## Sr2Au6Al (#225)
r2SCAN meta-GGA results
permittivity at 633 nm (ε1): -11
permittivity at 633 nm (ε2): 20

## Te3Se (C2/m)
r²SCAN+rVV10 results
permittivity at 633 nm (ε1): -35
permittivity at 633 nm (ε2): 11

## La2Pd2Ge3 (Cmcm)
r2SCAN meta-GGA results
permittivity at 633 nm (ε1): 9.0
permittivity at 633 nm (ε2): 18

## LaRu2RhGa4 (#166)
r2SCAN meta-GGA results
permittivity at 633 nm (ε1): 1.0
permittivity at 633 nm (ε2): 16

## CoNiPt (#107)
r2SCAN meta-GGA results
permittivity at 633 nm (ε1): -10
permittivity at 633 nm (ε2): 30

## Y3GaSi (#65)
r2SCAN meta-GGA results
permittivity at 633 nm (ε1): -4.3
permittivity at 633 nm (ε2): 15

## NbCoRhZn (#216)
r2SCAN meta-GGA results
permittivity at 633 nm (ε1): 16
permittivity at 633 nm (ε2): 25

## Zr5GeBi2 (Pbam)
r2SCAN meta-GGA results
permittivity at 633 nm (ε1): 2.9
permittivity at 633 nm (ε2): 19

## La2MgNi2 (Cmmm)
r2SCAN meta-GGA results
permittivity at 633 nm (ε1): -5.5
permittivity at 633 nm (ε2): 17

## LaY2Si6 (#191)
r2SCAN meta-GGA results
permittivity at 633 nm (ε1): -16
permittivity at 633 nm (ε2): 19

## Co2Zr3B2N3 (#139)
r2SCAN meta-GGA results
permittivity at 633 nm (ε1): 7.2
permittivity at 633 nm (ε2): 12

## YbZnPb (P63mc)
r2SCAN meta-GGA results
permittivity at 633 nm (ε1): 25
permittivity at 633 nm (ε2): 23